[r²SCAN] TeO₂ (tellurium dioxide) [Ima2]: n (E ∥ a) = 2.273, refractive index for light polarized along the b axis = 2.157, refractive index n_c (E ∥ c) = 1.899 [measured: TeO2 (paratellurite, P41212): refractive index 2.179 (single crystal, at 1550 nm, in the basal plane), refractive index 2.43 (single crystal, at 589.3 nm, along c)]
[r²SCAN and r²SCAN+rVV10] TeSe₂ [P2₁]: n_z = 2.793, refractive index for light polarized along the b axis = 3.479, n (E ∥ a) = 3.798